First-principles data

crystal; symmetry; method; result
barium hexafluoroarsenate (Ba(AsF6)2); P1; r²SCAN+rVV10; "elastic constant (C24) 0.1 GPa; elastic constant (C25) 2.1 GPa; elastic constant (C26) 0.1 GPa; elastic constant (C34) 2.1 GPa; elastic constant (C35) -1.4 GPa; elastic constant (C36) -1.1 GPa"
C4H8Br4STe; P-1; r²SCAN+rVV10; "elastic constant (C24) -0.6 GPa; elastic constant (C25) -1.0 GPa; elastic constant (C26) 2.1 GPa; elastic constant (C34) 3.3 GPa; elastic constant (C35) -0.9 GPa; elastic constant (C36) 0.4 GPa"
Mo2CrB2; P4/mbm; r²SCAN; "elastic constant (C11) 524 GPa; elastic constant (C12) 160 GPa; elastic constant (C13) 176 GPa; elastic constant (C33) 546 GPa; elastic constant (C44) 229 GPa; elastic constant (C66) 186 GPa"
PdC4N2H6Br2; P21/c; r²SCAN+rVV10; "elastic constant (C11) 15.2 GPa; elastic constant (C12) 10.5 GPa; elastic constant (C13) 12.2 GPa; elastic constant (C22) 16.8 GPa; elastic constant (C23) 6.4 GPa; elastic constant (C33) 16.1 GPa"
CaMg5P4; P-3m1; r²SCAN; "elastic constant (C11) 123 GPa; elastic constant (C12) 51.0 GPa; elastic constant (C13) 29.9 GPa; elastic constant (C33) 109 GPa; elastic constant (C44) 38.5 GPa; elastic constant (C14) -13.2 GPa"
Mg3Ir; P63cm; r²SCAN; "elastic constant (C11) 135 GPa; elastic constant (C12) 67.4 GPa; elastic constant (C13) 45.5 GPa; elastic constant (C33) 146 GPa; elastic constant (C44) 29.4 GPa"
SrSc(PO4)2; C2/m; r²SCAN; "elastic constant (C44) 28.2 GPa; elastic constant (C55) 37.7 GPa; elastic constant (C66) 27.4 GPa; elastic constant (C15) -22.8 GPa; elastic constant (C25) -11.5 GPa; elastic constant (C35) 8.4 GPa"
skutterudite BaRu4Sb12; -; r²SCAN; "elastic constant (C11) 199 GPa; elastic constant (C12) 50.3 GPa; elastic constant (C44) 47.7 GPa"